First-principles data

According to GGA-PBEsol, Ba4SnSiO8 (Pm) (remark: doubtful: the cell and its end members may not have kept one structure) has an E_mix (ref. Ba2SiO4 and Ba2SnO4, both P21/m) of 24.65 meV/atom.